Calculated properties

| compound | symmetry | system | functional | remark | result |
|---|---|---|---|---|---|
| ScZrS(100) surface | P4/nmm, #129 | 9.0 Å slab | DFT-PBEsol | - | electronic density of states near the Fermi level (within about 0.2 eV) 0.900 states/eV per atom |
| Au2Sn | I4/mmm, #139 | - | DFT-HSE06 | - | electronic density of states near the Fermi level (within about 0.2 eV) 0.267 states/eV per atom; average band velocity magnitude at E_F 12.34 10⁵ m/s |
| Ta3MoGa2C2(11-20) surface | P3m1, #156 | 4.6 Å slab | HISS+SOC | - | electronic density of states near the Fermi level (within about 0.2 eV) 0.288 states/eV per atom |
| Fe4Pd5 | I4/mmm, #139 | - | HSE12 | - | electronic density of states near the Fermi level (within about 0.2 eV) 0.287 states/eV per atom; electron spin polarization in an energy window around E_F -25.80 %; maximum local spin moment 3.568 μ_B |
| TiVCrMn(110) surface | P4mm, #99 | 8.2 Å slab | HSE12s | doubtful: a missing or small moment may come from starting with too little spin, or none | electronic density of states near the Fermi level (within about 0.2 eV) 0.793 states/eV per atom |
| Pd4Cu5(001) surface | Immm, #71 | 10.6 Å slab | TASK | - | electronic density of states near the Fermi level (within about 0.2 eV) 0.463 states/eV per atom |
| TaAl | P63/mmc | (10-10) surface, 12.6 Å film | DFT-HSE06 | - | electronic density of states near the Fermi level (within about 0.2 eV) 0.368 states/eV per atom |
| Ta10Nb3(010) surface | P-1, #2 | 5.4 Å slab | DFT-r2SCAN | - | electronic density of states near the Fermi level (within about 0.2 eV) 1.474 states/eV per atom |
| PdZrSb2 | P4/nmm | (100) surface, 6.3 Å film | DFT-HSE06 | doubtful | electronic density of states near the Fermi level (within about 0.2 eV) 0.404 states/eV per atom |
| V2NiCu | P4/mmm | (110) surface, 5.3 Å film | DFT (LDA) | - | electronic density of states near the Fermi level (within about 0.2 eV) 1.237 states/eV per atom |
| CrIr(100) surface | Pmma, #51 | 8.3 Å slab | rMS-RPBEl | - | electronic density of states near the Fermi level (within about 0.2 eV) 0.928 states/eV per atom |
| WIr2Ga | P4/mmm | (110) surface, 4.0 Å film | HSEsol+SOC | - | electronic density of states near the Fermi level (within about 0.2 eV) 0.684 states/eV per atom |
| SrAgAl2Si(100) surface | Imm2, #44 | 6.3 Å slab | DFT (LDA) | doubtful | electronic density of states near the Fermi level (within about 0.2 eV) 0.622 states/eV per atom |
| La2BiTe | R-3m | (11-20) surface, 6.9 Å film | optB88-vdW | - | electronic density of states near the Fermi level (within about 0.2 eV) 0.488 states/eV per atom |
| La4HfAs5(100) surface | I4, #79 | 4.7 Å slab | HISS | - | electronic density of states near the Fermi level (within about 0.2 eV) 0.498 states/eV per atom |
| V10Mo(001) surface | C2/m, #12 | 11.2 Å slab | DFT-PBEsol | - | electronic density of states near the Fermi level (within about 0.2 eV) 1.507 states/eV per atom |
| Co3Al | Fm-3m, #225 | - | DFT-PBEsol | - | electronic density of states near the Fermi level (within about 0.2 eV) 1.174 states/eV per atom; average band velocity magnitude at E_F 2.217 10⁵ m/s; electron spin polarization in an energy window around E_F -63.96 %; maximum local spin moment 1.701 μ_B |
| Sc3Ir2Ga4 | - | (001) film, about 14 Å thick (on the ordered crystal's own axes), with Zn for the outermost Ga | DFT-HSE06 | - | electronic density of states near the Fermi level (within about 0.2 eV) 0.448 states/eV per atom |
| Mg2Rh | I4/mmm, #139 | - | rVV10 | - | electronic density of states near the Fermi level (within about 0.2 eV) 0.327 states/eV per atom; average band velocity magnitude at E_F 7.293 10⁵ m/s |
| Zr2Ni4ZnAl(10-10) surface | P-3m1, #164 | 14.1 Å slab | DFT-PBEsol | - | electronic density of states near the Fermi level (within about 0.2 eV) 0.650 states/eV per atom |
| In2Au2Sn(010) surface | P21/m, #11 | 7.1 Å slab | DFT-PBEsol | - | electronic density of states near the Fermi level (within about 0.2 eV) 0.532 states/eV per atom |
| Ru2CoAl3(100) surface | P4/nmm, #129 | 6.2 Å slab | DFT-HSE06 | - | electronic density of states near the Fermi level (within about 0.2 eV) 0.280 states/eV per atom; electron spin polarization in an energy window around E_F 23.25 %; maximum local spin moment 1.767 μ_B |
| Nb2Co7 | - | (001)-oriented film, about 12 Å thick, with nickel in place of the outermost cobalt | HSE12s | - | electronic density of states near the Fermi level (within about 0.2 eV) 0.361 states/eV per atom; electron spin polarization in an energy window around E_F 18.15 %; maximum local spin moment 2.242 μ_B |
| Hf3Si2(101) surface | P4/mbm, #127 | 6.4 Å slab | DFT-PBEsol | - | electronic density of states near the Fermi level (within about 0.2 eV) 0.872 states/eV per atom |